- cubic RbYRuH6 (rubidium yttrium ruthenium hydride) (F-43m): DFT-HSE06 (remark: doubtful) m_h* (harmonic average over directions) 4.292 m0
- monoclinic Cd1 Hg3 Se1 Te3 (Cm): HISS m_h* (harmonic average over directions) 0.106 m0, CdHg3Se4–CdHg3Te4 mixing energy (I-42m endmembers as reference) 7.349 meV atom⁻¹
- monoclinic Sr2HfPtO6 (strontium hafnium platinum oxide) (C2/m): DFT-PBEsol (remark: doubtful) m_h* (harmonic average over directions) 3.595 m0
- tetragonal I6 K2 Po1 (I4/m): vdW-DF (remark: doubtful) m_h* (harmonic average over directions) 1.106 m0